Computed values

single Hf atom on freestanding 1T-HfSe₂ monolayer with one Se vacancy in the top Se layer, as adsorbed, incident from above; r²SCAN+rVV10 (remark: this method missed its lab check); height above the sheet's mid-plane: 2.23 Å
InSe monolayer, free-standing, with one top-side Se point vacancy and one Sc atom, as adsorbed, incident from above; r²SCAN+rVV10 (remark: this method missed its lab check); height above the sheet's mid-plane: 3.16 Å
one Ga atom on free-standing monolayer 1T-PtSe2 with one Pt vacancy, where it lands from above; r²SCAN+rVV10 (remark: this method missed its lab check); height above the sheet's mid-plane: 2.71 Å
single Y atom on free-standing monolayer 1H-MoSe₂ with one Se of the top layer substituted by O, adsorption geometry, approach from the underside; r²SCAN+rVV10 (remark: this method missed its lab check); height above the sheet's mid-plane: -3.48 Å
one Sc atom on free-standing monolayer 1H-WS2 with two neighbouring S vacancies in the upper face, where it lands from below; r²SCAN+rVV10 (remark: this method missed its lab check); height above the sheet's mid-plane: -2.92 Å
single Cs atom on unsupported 1H-phase MoSe₂ monolayer with a Mo vacancy and three of the Se atoms bonded to it also missing, cut from the upper face, as adsorbed, incident from above; r²SCAN+rVV10 (remark: this method missed its lab check); height above the sheet's mid-plane: 3.50 Å
one Cd atom on free-standing monolayer 1H-MoTe2 with one Te vacancy in the upper face, where it lands from above; r²SCAN+rVV10 (remark: this method missed its lab check); height above the sheet's mid-plane: 1.82 Å